gaseous InMe2(iBu), name: isobutyldimethylindium by binary-encounter-Bethe (BEB) theory on Hartree-Fock orbitals with an ωB97M-V threshold (remark: not checked against measurements) => total electron ionization (EI) cross-section maximum 21.0 Å², electron energy at which the ionization cross section peaks 74 eV
SiO2 on (001) silicon (model 2), O atom (bonded to 2 Si at 1.59 Å with an angle of 163°; 3.6 Å from the defect's centre; 3.9 Å into the amorphous SiO2 from the interface) at an O vacancy (charge 0; 2.5 Å into the amorphous SiO2 from the interface) in a stack by r2SCAN ΔSCF on HSE06 geometries (remark: atoms' shifts narrowly missed their lab check; one small model of the interface) => O 1s chemical shift from the average binding energy in the bulk-like region of the amorphous SiO2 in the absence of the defect -0.20 eV
amorphous InGaO_x (In/Ga = 3/1), In atom (neighbours O at 2.09, 2.13, 2.16, 2.17 and 2.35 Å; H at 1.90 Å; nearest metal In at 3.05 Å; 1.9 Å from the defect) at interstitial H (charge -1; as H on metal; nearest metals In at 1.9 Å, In at 2.0 Å, In at 3.2 Å, In at 3.4 Å and In at 3.5 Å) by DFT (r2SCAN) (remark: not checked against measurements; a learned potential made the glass; usually not the lowest form at this charge; without the cell's charged background, about 0.2 eV higher per unit of positive charge; with the core hole its sign may differ) => In 1s binding energy shift without final-state effects, relative to the In average in the defect-free film -0.23 eV, initial-state contribution to the In 1s binding energy shift, referenced to the same atom with no defect present -0.33 eV
hcp Ru(0001) / D022 Al3Hf(112) junction, listed from the bottom up, matched at 14:3 surface cells, strained by up to 2.9%, each crystal's close-packed rows turned from the last one's by 25° by PBEsol with spin–orbit coupling + Landauer transport (remark: the same calculation in r2SCAN missed its lab check on sharp joins of pure metals; an idealized interface) => Sharvin-corrected specific resistance 2.35 fΩ m², average reflection probability R for electrons incident from the lower Ru side 83.8 %, R̄ (incident from the upper Al3Hf) 42.3 %, Landauer G/A 0.2687 ×10¹⁵ S/m²
ZrO2 (#29), La incorporated on the Zr sublattice (La_Zr) by r2SCAN with HSE06 band edges + a polaron self-interaction correction (remark: a charge may not be stable; such peaks were too low in GaN; this method missed its lab check on levels) => luminescence band maximum for radiative capture of an electron by the defect with charge 0 3.38 eV
zinc blende AlSb, Hf incorporated on the Al sublattice (Hf_Al), with the pure elements as reservoirs by r2SCAN+rVV10 with HSE06 band edges (remark: not checked against measurements) => formation energy for E_F in the middle of the band gap 1.45 eV, thermodynamically stable charge state at E_F = E_VBM + E_g/2 1 e
CH2 adsorbed on monolayer MoS2 (freestanding), coverage 0.72 per nm², intact by r2SCAN+rVV10 => Bader net charge on the adsorbed molecule or its fragments -0.17 e, vacuum level shift upon adsorption -0.11 eV, modulus of the adsorbate's Hirshfeld-projected spin magnetic moment 0.00 Bohr magnetons
isolated Kr⁰–Hf⁰ atom pair, lowest electronic state found, positive if the Hf end is positive by scalar-relativistic r2SCAN => net electric dipole at a pair distance of 0.8 Å -3.48 D, net electric dipole at a pair distance of 0.9 Å -2.58 D, net electric dipole at a pair distance of 1 Å -1.80 D, net electric dipole at a pair distance of 1.1 Å -1.74 D, net electric dipole at a pair distance of 1.2 Å -0.64 D, net electric dipole at a pair distance of 1.3 Å -0.32 D